K₆Mg₂O₅ in C2/m, no. 12 | r2SCAN meta-GGA | m*_DOS (electrons): 0.45 mₑ | NC (300 K): 7.6e+18 per cm³ | energy separation between the two lowest conduction bands: 2.10 eV | effective mass (holes): 17 mₑ | hole density-of-states effective mass: 15 mₑ | hole effective density of states (Nv) at 300 K: 1.5e+21 per cm³
CeErTe₃ in Cmcm, no. 63 | r²SCAN+rVV10 | m*_DOS (electrons): 0.62 mₑ | NC (300 K): 1.2e+19 per cm³ | gap to the next-higher conduction band in the same spin channel: 0.37 eV | effective mass (holes): 0.49 mₑ | hole density-of-states effective mass: 0.52 mₑ | hole effective density of states (Nv) at 300 K: 9.4e+18 per cm³
LaGdCl₃ in C2/m, no. 12 | r²SCAN+rVV10 | m*_DOS (electrons): 3.6 mₑ | NC (300 K): 1.7e+20 per cm³ | gap to the next-higher conduction band in the same spin channel: 0.01 eV | effective mass (holes): 4.6 mₑ | hole density-of-states effective mass: 5.9 mₑ | hole effective density of states (Nv) at 300 K: 3.6e+20 per cm³
Tl₃BiSc₂Se₆ in C2/m, no. 12 | r²SCAN+rVV10 | m*_DOS (electrons): 0.52 mₑ | NC (300 K): 9.4e+18 per cm³ | energy separation between the two lowest conduction bands: 0.72 eV | effective mass (holes): 0.30 mₑ | hole density-of-states effective mass: 0.33 mₑ | hole effective density of states (Nv) at 300 K: 4.8e+18 per cm³
NaGaF₄ in Pbcn, no. 60 | r2SCAN meta-GGA | m*_DOS (electrons): 0.58 mₑ | NC (300 K): 1.1e+19 per cm³ | energy separation between the two lowest conduction bands: 0.78 eV | effective mass (holes): 5.5 mₑ | hole density-of-states effective mass: 7.8 mₑ | hole effective density of states (Nv) at 300 K: 5.4e+20 per cm³
K₃Mo(PO₄)₂ in P3̄m1, no. 164 | r²SCAN+U | m*_DOS (electrons): 6.7 mₑ | NC (300 K): 4.4e+20 per cm³ | gap to the next-higher conduction band in the same spin channel: 0.08 eV | effective mass (holes): 2.6 mₑ | hole density-of-states effective mass: 8.1 mₑ | hole effective density of states (Nv) at 300 K: 5.8e+20 per cm³
LiBaP in P63/mmc | r²SCAN+rVV10 | m*_DOS (electrons): 1.3 mₑ | NC (300 K): 3.7e+19 per cm³ | energy separation between the two lowest conduction bands: 0.26 eV | effective mass (holes): 0.60 mₑ | hole density-of-states effective mass: 0.82 mₑ | hole effective density of states (Nv) at 300 K: 1.9e+19 per cm³
CsMnIn₂Br₅ in I4/mcm, no. 140 | r²SCAN+U+rVV10 | m*_DOS (electrons): 0.91 mₑ | NC (300 K): 2.2e+19 per cm³ | gap to the next-higher conduction band in the same spin channel: 0.28 eV | effective mass (holes): 0.93 mₑ | hole density-of-states effective mass: 2.7 mₑ | hole effective density of states (Nv) at 300 K: 1.1e+20 per cm³
Cs₅AuO₂(CO₃) in Pmm2, no. 25 | r²SCAN+rVV10 | m*_DOS (electrons): 1.5 mₑ | NC (300 K): 4.5e+19 per cm³ | energy separation between the two lowest conduction bands: 1.35 eV | effective mass (holes): 2.2 mₑ | hole density-of-states effective mass: 5.1 mₑ | hole effective density of states (Nv) at 300 K: 2.9e+20 per cm³
K2HfF6 in C2/c | r2SCAN meta-GGA | m*_DOS (electrons): 5.4 mₑ | NC (300 K): 3.1e+20 per cm³ | energy separation between the two lowest conduction bands: 0.27 eV | effective mass (holes): 13 mₑ | hole density-of-states effective mass: 17 mₑ | hole effective density of states (Nv) at 300 K: 1.7e+21 per cm³
Rb₃Mg₂PuCl₉ in P3̄m1, no. 164 | r²SCAN+rVV10 | m*_DOS (electrons): 0.24 mₑ | NC (300 K): 2.9e+18 per cm³ | gap to the next-higher conduction band in the same spin channel: 0.32 eV | energy separation to the opposite-spin conduction band minimum: 0.17 eV | effective mass (holes): 44 mₑ | hole density-of-states effective mass: 11 mₑ
Na4U3ZrN8 in R-3m | r2SCAN meta-GGA | m*_DOS (electrons): 16 mₑ | NC (300 K): 1.5e+21 per cm³ | gap to the next-higher conduction band in the same spin channel: 0.00 eV | hole density-of-states effective mass: 27 mₑ | hole effective density of states (Nv) at 300 K: 3.5e+21 per cm³ | energy offset ΔE to the next same-spin valence band: 0.00 eV